compound & symmetry & method & result \\
\hline
SrInSnH & P3m1, trigonal & r²SCAN & average volume per atom 24.8 Å³ per atom \\
BaMgSe2 & Cmcm, orthorhombic & GGA-PBEsol & lowest zone-centre optic mode frequency (negative when imaginary) -39.79 cm⁻¹; ε∞ (isotropic average) 5.609; static refractive index n(0) averaged over directions 2.368 \\
MgGe2O5 & Cmcm, orthorhombic & MACE-MPA-0 (machine-learned potential) & average volume per atom 11.1 Å³ per atom \\
La2InSi & Amm2 & PET-OMAD-S (machine-learned potential) & lowest zone-centre optic mode frequency (negative when imaginary) 74.24 cm⁻¹ \\